{"formula": "Cs-Rb-K-Bi compound CsRbKBi", "sg": "F-43m", "xc": "PBEsol+D3", "ΔHf [eV atom⁻¹]": -0.41}
{"formula": "PbZn3TeSe3", "sg": "Pm", "xc": "rSCAN", "remark": "doubtful: it includes the strain energy of another functional's geometry", "ΔHf [eV atom⁻¹]": -0.61}
{"formula": "CaGaP", "sg": "P4/nmm", "xc": "SevenNet-l3i5 (machine-learned potential)", "ΔHf [eV atom⁻¹]": -0.72}
{"formula": "Y-Ir-Cu-Al compound Y3Ir2CuAl3", "sg": "P-62m", "xc": "LDA", "remark": "doubtful: it includes the strain energy of another functional's geometry", "ΔHf [eV atom⁻¹]": -0.75}
{"formula": "TiPtSi", "sg": "Pnma", "xc": "r2SCAN+rVV10", "remark": "doubtful: it includes the strain energy of another functional's geometry", "ΔHf [eV atom⁻¹]": -1.09}
{"formula": "potassium lutetium telluride (KLuTe2)", "sg": "R-3m", "xc": "r²SCAN", "ΔHf [eV atom⁻¹]": -1.59}
{"formula": "Sr4SbTe2Cl", "sg": "I4/mmm", "xc": "r2SCAN+D4", "ΔHf [eV atom⁻¹]": -1.94}
{"formula": "ordered K0.5Rb0.5BiS2", "sg": "C2", "xc": "HSE06", "ΔHf [eV atom⁻¹]": -0.80}